DFT results

BaYbPBr(11-20) slab (R3m), 6.7 Å thick film; HSEsol (remark: 4f levels left out); E_vac − E_VBM: 3.52 eV
W3MoS7Te (Cm), sheet, 2 layers; PBE+D3(BJ) (remark: doubtful); E_vac − E_VBM: 4.62 eV